r2SCAN meta-GGA run on HgZn6Te7 (P1), neutral Te vacancy (site 5 of 7), 28-atom cell, from the pure elements finished: ΔE_f = 3.34 eV
r2SCAN meta-GGA run on AuPS2, Va(P) (q = 0) defect in a sheet, 32-atom simulation cell, with respect to the elemental phases finished: ΔE_f = 0.97 eV
DFT-LDA run on Sn4Si4CGe7 (Pm, No. 6), Va(Ge) (q = 0) defect (site 2 of 7), 32-atom simulation cell, with respect to the elemental phases (remark: doubtful: it includes the strain energy of another functional's geometry) finished: ΔE_f = 2.78 eV
MACE-MPA-0 (machine-learned potential) run on gallium tantalate (Pnc2, No. 30), O(i) (q = 0) defect, 24-atom simulation cell, with respect to the elemental phases finished: ΔE_f = 1.94 eV
GGA-PBEsol run on ScCoZn (P31m, No. 157), Va(Sc) (q = 0) defect, 27-atom simulation cell, with respect to the elemental phases finished: ΔE_f = 2.16 eV
r2SCAN meta-GGA run on LuAP (Imma, No. 74), Va(Lu) (q = 0) defect, 40-atom simulation cell, with respect to the elemental phases finished: ΔE_f = 13.27 eV
r2SCAN meta-GGA run on ZrPd12Bi3 (P4/mmm, No. 123), O(i) (q = 0) defect, 32-atom simulation cell, with respect to the elemental phases finished: ΔE_f = -1.13 eV
HSE06 hybrid DFT run on YAuSi (Pnma, No. 62), Si(Au) (q = 0) defect, 24-atom simulation cell, with respect to the elemental phases (remark: doubtful: it includes the strain energy of another functional's geometry) finished: ΔE_f = 1.09 eV
GGA-PBEsol run on Ge9Si5 (Cm), neutral Si interstitial, 42-atom cell, Si-rich finished: ΔE_f = 3.48 eV
GGA-PBEsol run on Ga7P2Sb5 (Cm, No. 8), Sb(P) (q = 0) defect (site 1 of 2), 42-atom simulation cell, with respect to the elemental phases finished: ΔE_f = 0.11 eV
HSE06 hybrid DFT run on Ca2IrPd3Ga4 (P-4m2), neutral Ir interstitial, 30-atom cell, from the pure elements (remark: doubtful: it includes the strain energy of another functional's geometry) finished: ΔE_f = 0.95 eV
HSE06 hybrid DFT run on Ta2CrFe3 (R-3m, No. 166), Ta(Cr) (q = 0) defect, 24-atom simulation cell, with respect to the elemental phases (remark: doubtful: it includes the strain energy of another functional's geometry) finished: ΔE_f = 0.11 eV
HSE06 hybrid DFT run on Y5Rh2Pt (Fmmm, No. 69), Y(Rh) (q = 0) defect, 32-atom simulation cell, with respect to the elemental phases (remark: doubtful: it includes the strain energy of another functional's geometry) finished: ΔE_f = 4.76 eV
r2SCAN+rVV10 run on Mo4Se5Te3 (Pm), neutral Te vacancy (site 2 of 3), 24-atom cell, from the pure elements finished: ΔE_f = 2.60 eV
rev-vdW-DF2 run on Pd3Te8 (R-3, No. 148), Te(Pd) (q = 0) defect, 33-atom supercell, Pd-rich conditions (remark: doubtful: it includes the strain energy of another functional's geometry) finished: ΔE_f = 2.28 eV
r2SCAN+D4 run on In6N5As (P31m), neutral As-on-In antisite (site 3 of 3), 36-atom cell, from the pure elements (remark: doubtful: it includes the strain energy of another functional's geometry) finished: ΔE_f = 2.18 eV
HSE06 hybrid DFT run on Sc4PtAu3 (Pmmm, No. 47), Au(Sc) (q = 0) defect (next to 4 Au, 4 Pt and 6 Sc), 32-atom simulation cell, with respect to the elemental phases (remark: doubtful: it includes the strain energy of another functional's geometry) finished: ΔE_f = 0.32 eV
GGA-PBEsol run on Ca2Pd7GaP3 (I-4m2), neutral Pd vacancy (site 3 of 4), 26-atom cell, from the pure elements finished: ΔE_f = 1.46 eV
r2SCAN+SOC run on Ru5Si3 (P6_3/mcm, No. 193), H(i) (q = 0) defect, 32-atom supercell, Ru-rich conditions finished: ΔE_f = 0.04 eV
GGA-PBEsol run on Ba3Zn2Sn2 (C2/m, No. 12), Sn(i) (q = 0) defect, 28-atom simulation cell, with respect to the elemental phases finished: ΔE_f = -0.48 eV
rVV10 run on manganese(II) fluorosulfate (P-3, No. 147), Va(F) (q = 0) defect, 33-atom simulation cell, with respect to the elemental phases finished: ΔE_f = 2.81 eV
OFR2 run on W3MoSe7Te (Pm, No. 6), Te(Se) (q = 0) defect (site 4 of 7), 24-atom simulation cell, with respect to the elemental phases (remark: doubtful: it includes the strain energy of another functional's geometry) finished: ΔE_f = 0.86 eV
PET-OMat-S (machine-learned potential) run on Au4Ag7 (P-6m2, No. 187), Va(Au) (q = 0) defect (11-fold site), 33-atom supercell, Au-rich conditions finished: ΔE_f = 0.62 eV
r2SCAN meta-GGA run on Ca2RhAu3Ga4 (P-4m2, No. 115), Rh(Au) (q = 0) defect (4-fold site), 30-atom simulation cell, with respect to the elemental phases finished: ΔE_f = -0.76 eV
PET-OMAD-S (machine-learned potential) run on Nb5W2 (I4/mmm, No. 139), Va(W) (q = 0) defect, 35-atom supercell, W-rich conditions finished: ΔE_f = 3.37 eV
PET-MAD-S 1.6 (machine-learned potential) run on Hf3Se2Te4 (P3m1, No. 156), Te(Se) (q = 0) defect (site 2 of 2), 36-atom simulation cell, with respect to the elemental phases (remark: doubtful: it includes the strain energy of another functional's geometry) finished: ΔE_f = 0.85 eV
r2SCAN meta-GGA run on La2RhGe (Amm2, No. 38), B(i) (q = 0) defect, 24-atom simulation cell, with respect to the elemental phases finished: ΔE_f = -0.06 eV
PET-OMat-S (machine-learned potential) run on Lu5Si3 (P6_3/mcm, No. 193), Va(Lu) (q = 0) defect (8-fold site), 32-atom supercell, Lu-rich conditions finished: ΔE_f = 2.06 eV
optB88-vdW run on cuprous telluride (C2/m, No. 12), Va(Cu) (q = 0) defect (11-fold site), 24-atom supercell, Te-rich conditions (remark: doubtful: it includes the strain energy of another functional's geometry) finished: ΔE_f = 0.33 eV
PET-OMat-S (machine-learned potential) run on Mg2NbIn (P4/mmm), neutral In vacancy, 32-atom cell, from the pure elements finished: ΔE_f = 2.23 eV
r2SCAN meta-GGA run on YPdTl (P31m, No. 157), Y(Pd) (q = 0) defect (next to 3 Tl and 6 Y), 27-atom simulation cell, with respect to the elemental phases finished: ΔE_f = 3.10 eV
HSE06 hybrid DFT run on InAu2Bi (Pm), neutral Au interstitial, 24-atom cell, from the pure elements (remark: doubtful: it includes the strain energy of another functional's geometry) finished: ΔE_f = 0.75 eV